DFT results

* Ta₃NbW₂Ag₂ [Pmm2], on the lattice of Ta3NbW2Ru2: HSE calculated bandgap energy 0.00 eV
* Si₃GeSn₂ [I-4m2], +3% biaxial strain in the (001) plane, other dimensions held: r²SCAN calculated bandgap energy 0.20 eV
* HfNi₆Al [P-6m2]: r²SCAN+rVV10 calculated bandgap energy 0.00 eV
* B₄P₂AsSb [P3m1]: HSE calculated bandgap energy 0.78 eV
* BaZnOSe [P6₃mc]: evGW0@r²SCAN calculated bandgap energy 3.61 eV
* La₂TeSeF₂ [Amm2]: HSE calculated bandgap energy 1.45 eV
* InAl₃PAs₃ [Pmm2], at 8 GPa: GW (G0W0 from PBEsol) calculated bandgap energy 1.65 eV
* NaGaPH [P3m1]: DFT-LDA calculated bandgap energy 1.69 eV
* In3AlSb2As2 [R3m], +2.4% biaxial strain in the (0001) plane, other dimensions held: BEEF-vdW calculated bandgap energy 0.00 eV
* PtAg5 [P-6m2]: rVV10 calculated bandgap energy 0.00 eV
* rhombohedral KIO₃: rSCAN calculated bandgap energy 2.84 eV [experiment: KIO3 (P1): optical gap = 4.02 eV (single crystal, 298 K, optical absorption edge)]
* Ga₃BN₂P₂ [P-4m2], on the lattice of Al3BN2P2: HSE calculated bandgap energy 1.25 eV